{"formula": "capacitor at V = 0 (film: wurtzite Al₀.₆₇Sc₀.₃₃N (0001), both electrodes: TiN (111) with Ti termination)", "case": "8 cation planes thick, ordered alloy with zigzag chains of the rarer cation, rock-salt TiN strained to fit the film, abrupt single-domain model, with Hf in place of all the outermost cations at its top interface, polarized toward the top interface, at the interface that the polarization points away from", "xc": "r²SCAN+rVV10", "remark": "not checked against measurements; the electrode is strained by up to 5.6%", "interfacial N–Ti contact density (N in the film, Ti in the electrode) [per nm²]": 25.3, "minimum d(N–Ti) across the interface (film N, electrode Ti) [angstrom]": 2.25, "average length of interfacial contacts between N atoms of the film and Ti atoms of the electrode [angstrom]": 2.31, "interfacial Al–Ti contact density (Al in the film, Ti in the electrode) [per nm²]": 14.5, "minimum d(Al–Ti) across the interface (film Al, electrode Ti) [angstrom]": 2.63, "average length of interfacial contacts between Al atoms of the film and Ti atoms of the electrode [angstrom]": 2.86}